Computed values

Cu3SrSi2 (001) surface [C2/m] / DFT (r2SCAN) / adsorption energy of H by r2SCAN -0.35 eV / adsorption energy of O by r2SCAN -1.82 eV / adsorption energy of H less that of O by r2SCAN 1.46 eV
Rh2BaGe4S6 [Pbca] / HSEsol / net magnetic moment 0.00 μB per atom
Nb3TiC4 [Cmmm] / DFT (r2SCAN) / bulk modulus 300 GPa
Zr3VP8O28 [P1] / DFT (r2SCAN) / formation energy -2.73 eV per atom
GaTa4B (211) surface [P4/mcc] / DFT (r2SCAN) / work function 4.49 eV
Zr3HfC4 [Pm-3m] / DFT (PBEsol) / net magnetic moment 0.00 μB per atom
ZnGa2S4 [P-42m], neutral Zn vacancy, Zn-rich / DFT (r2SCAN) / formation energy 3.65 eV
half-Heusler FeTiSb (331) surface / DFT (r2SCAN) / surface energy 1.61 J/m²
Mn3C2 [R-3c], Cl(i) center / DFT (r2SCAN) / volume that one added Cl atom takes up 19.2 Å³ / change of the cell's net moment with one Cl atom added 1.36 μB
antiperovskite Ca3GeN / r²SCAN, harmonic / lowest optical phonon at Γ (negative if imaginary) by r2SCAN 118 cm⁻¹ / highest phonon at Γ without the LO shift by r2SCAN 351 cm⁻¹ / lowest phonon among the waves that double the cell (negative if imaginary) by r2SCAN 42 cm⁻¹ / most imaginary phonon (negative, or 0 if there is none) by r2SCAN 0 cm⁻¹ / top of the phonon spectrum by r2SCAN 424 cm⁻¹ / mean phonon frequency by r2SCAN 198 cm⁻¹
GeSi53 [F-43m] / hybrid DFT (HSE06) / volume 20.2 Å³ per atom
La27Pt17Ge [P1] / DFT (r2SCAN) / bulk modulus 61 GPa